At the r2SCAN level, an O atom (bonded to 2 In and 1 Ga at 1.86 to 2.14 Å) in glassy InGaZnO4 (defect-free quenched configuration #8) (remark: such values missed their lab check; a learned potential made the glass) shows a ¹⁷O QCC (C_Q) of 4.35 MHz and an electric-field-gradient (EFG) asymmetry η of 0.32.